Computed values

When a 2D form of MoWSnS6 in Cm, no. 8 (layer number N = 1) is calculated with mBEEF, the ionization potential (IP) is 6.22 eV.
When the (001) surface of Mg2SiO4 in Fddd (13.5 Å film) is calculated with AM05, the ionization potential (IP) is 6.72 eV.
We ran HSE06 on the (100) facet of Ga2MgSiN4 in I-42m, no. 121 (slab thickness = 11.4 Å) and found that its ionization potential (IP) is 6.59 eV.
We ran HISS on the (010) surface of SrSbO2Cl in P21/m (12.5 Å film) and found that its ionization potential (IP) is 6.29 eV.